DFT results

crystal  symmetry  system  functional  remark  result
CoSi₂(111) (clean, Si-Co-Si termination)  -  etch step NF3(g) → F (on 1 Si) + NF2 (near the surface, with no covalent bond to it) (NF3 breaking its N-F bond), 1.10 nm² supercell  r²SCAN+rVV10  the path was followed in a higher electronic state  difference in zero-point vibrational energy between the product and the separated reactants -0.03 eV
gas-phase dissociative electron attachment e⁻ + Mg(NH2)(OiPr) → Mg(OiPr)⁻ + NH2  -  -  CCSD(T)//ωB97X-D3(BJ)  not checked against measurements  reaction threshold energy from thermochemistry at 0 K 2.31 eV
AlN(0001) with 0.75 F per top-layer Al atom  -  surface F atom (bonded to 2 Al; 0.5 Å below the surface's top heavy atom; one of 6 alike)  r²SCAN+rVV10  the slab has an unscreened polarization field  shortest F–Al bond length 1.84 Å; longest F–Al bond length 2.12 Å
a-InGaZnO (In:Ga:Zn = 5:1:3)  -  Ga atom (bonded to 5 O at 1.86 to 2.09 Å), defect-free quenched configuration #3  r²SCAN with semicore states  such values missed their lab check; a learned potential made the glass  ⁷¹Ga quadrupolar coupling constant C_Q -27.2 MHz
amorphous Si₃N₄ film surface with NH₂ and NH site densities of 4.3 and 4.3 nm⁻², respectively  -  reaction N-H* + GeH4 → N-GeH3* + H2, surface cell area 1.16 nm²  r²SCAN+rVV10  one patch of a glass that a learned potential made; the slab has a lower form  H-H separation at the saddle point (bond formed in the reaction) 1.71 Å; d_TS(Ge–N) of the bond formed in the reaction 1.95 Å; d_TS(N–H) of the bond cleaved in the reaction 1.04 Å; d_TS(Ge–H) of the bond cleaved in the reaction 2.26 Å; TS imaginary frequency (lower bound) 390 1/cm
magnesium-doped wurtzite ZnO (25% of cation sites) with dopants filling consecutive basal planes in turn  -  Zn₃₆Mg₁₂O₄₈ supercell, zero stress  r²SCAN+rVV10  not checked against measurements  longitudinal sound velocity v_33^D 6.76 km/s
second intermediate in the aqueous oxidation of the Si-Si bond of Si(SiH3)F2-SiH3 (a cluster model of silicon) by HO2⁻  -  3 further explicit waters, etchant at 1 mol/L, multistep oxidation; at this point: with the bond whole  ωB97M-V/SMD//B3LYP-D4  -  Wiberg bond index of the Si–Si bond to the leaving group 0.88; charge of the central Si in Knizia's intrinsic atomic orbital scheme 1.09 e; partial charge on the leaving silicon from intrinsic atomic orbital analysis 0.48 e
NO* on Mo(321)  -  -  rev-vdW-DF2  this method missed its lab check; some starts fell apart, so it may be short-lived  energy of adsorption (negative = exothermic) -3.62 eV; E_form (ref. NH₃(g), H₂O(g), H₂(g)) 0.59 eV
Ru(0001) surface with a 1/4 ML p(2×2) oxygen adlayer in hcp hollow sites  -  surface Ru atom (bonded to 9 Ru, and to S of the adsorbate; 0.9 Å below the adsorbate-free surface's top heavy atom) beside reacted SF4 (split into F3S (on Ru) and F (on Ru)), adsorbed at an areal density of 0.99/nm²  r²SCAN ΔSCF on r²SCAN+rVV10 geometries  its lab check passed, but had no case like this; other products may be lower  Ru 3d5/2 XPS peak position on a Fermi-referenced binding-energy scale calibrated with one measured line 279.95 eV; Ru 3d5/2 CLS relative to the substrate component -0.05 eV; Ru 3d5/2 XPS shift due to initial-state effects, measured from the substrate's own peak -0.28 eV; Ru 3d5/2 XPS shift due to final-state effects, measured from the substrate's own peak 0.23 eV
free-standing rhombohedral (R3) HfO₂(111) slab with 5 cation layers  -  indexed on a 5.1 × 5.1 × 5.1 Å cell, 1×2 cell, with 1 × (O²⁻ added on the positive face and O²⁻ taken off on the negative face) per 88 Å² cell, faces named by its polarization as cut  r²SCAN+rVV10  not checked against measurements; the film left that phase as it relaxed, and what it became depends on the search; the k-mesh can miss a band edge  surface ionization energy at the positive end of the polarization 6.95 eV; VBM depth below the vacuum level of the negative polar face 6.93 eV; depth of the conduction band minimum below the vacuum level of the positive polar face 2.50 eV; P− surface electron affinity 2.48 eV; theoretical E_g (counting any surface states) 4.45 eV
3C-SiC crystal (F-43m) with 3.0×10²¹ bismuth atoms per cubic centimeter incorporated on 6.25% of its carbon sites  -  neutral dopants on a regular lattice, r2SCAN cell of the dopant-free crystal, SOC off  TASK on r²SCAN geometries  not checked against measurements  CBM energy of the doped crystal relative to the pristine CBM, after alignment at the host cores -0.311 eV; unfolded weight at the conduction band edge E_c 93 %; proportion of the CBM wavefunction residing on Bi 5.9 %
niobium metal  Im3̄m, No. 229  under uniaxial tension along [100], all other stress components relaxed  r²SCAN  -  true tensile stress σ at ε = 1% 1.62 GPa; true tensile stress σ at ε = 2.5% 3.94 GPa; true tensile stress σ at ε = 5% 7.36 GPa
a-InGaZnO (In:Ga:Zn = 4:1:1)  -  O atom (bonded to 2 In and 1 Ga; 3.09 Å from the defect) at an O vacancy holding two H (charge +2; as one H on metal and a hydroxyl; the missing O was bonded to 2 In, 1 Ga and 1 Zn; nearest metals In at 1.6 Å, Ga at 2.4 Å, In at 2.5 Å, Zn at 2.8 Å and In at 3.7 Å)  r²SCAN  not checked against measurements; a learned potential made the glass; without the cell's charged background, about 0.2 eV higher per unit of positive charge; with the core hole its sign may differ  O 1s binding energy shift in the initial-state approximation, relative to the O mean in the pristine film -0.40 eV; initial-state O 1s core-level shift (CLS) from the same atom's binding energy in the pristine structure -0.22 eV
single ruthenium adatom on Cu(111) whose surface layer is a quarter In  -  -  transition-state theory on r²SCAN+rVV10  not checked against measurements; functionals disagree on its spin; the added element's arrangement is assumed  single-path hopping rate in the most favorable direction at 25 °C 7.0 s⁻¹; single-path hopping rate in the most favorable direction at 100 °C 1500 s⁻¹; single-path hopping rate in the most favorable direction at 250 °C 640000 s⁻¹; single-path hopping rate in the most favorable direction at 400 °C 1.9e+07 s⁻¹
2H-WSe2  P63/mmc  Ti on W's site  HSE  a lower state may be missing; this method missed its lab check  highest stable defect charge state 0.00 e
m-zirconium oxide  -  oxygen monovacancy, charge +1, spin 1/2, on the O site with 3 Zr at a mean 2.09 Å, about C1 symmetry, nucleus: Zr with 6 O at 2.04 to 2.26 Å, with the most spin  PBEsol on HSE06 geometries  -  ∫(ρ↑ − ρ↓) dV over the atom's Voronoi cell 0.257 electrons